DFT results

compound  system  functional  remark  electron-impact TICS at 10 eV [Å²]  electron-impact TICS at 12 eV [Å²]  electron-impact TICS at 15 eV [Å²]  electron-impact TICS at 20 eV [Å²]  electron-impact TICS at 30 eV [Å²]  electron-impact TICS at 50 eV [Å²]
gaseous GaCl(NEt2)  name: chloro(diethylamido)gallium  binary-encounter-Bethe (BEB) theory on Hartree-Fock orbitals with an ωB97M-V threshold  not checked against measurements  0.265  0.747  2.45  6.53  12.4  17.4